First-principles data

c-BN, magnesium–magnesium complex (MgB–MgB), charge -1, spin 1/2, about C2v symmetry, nucleus: B with 4 N at 1.53 to 1.58 Å, 4.05 Å from the atom with the most spin, mean of 2 alike by hybrid DFT (HSE06) (remark: in a test radical the isotropic part was over 25% off the all-electron value) → principal ¹¹B hyperfine value (smallest in size) -0.15 MHz, principal ¹¹B hyperfine value (middle in size) -3.07 MHz, principal ¹¹B hyperfine value (largest in size) -3.33 MHz, core-polarization part of the isotropic ¹¹B hyperfine coupling -0.22 MHz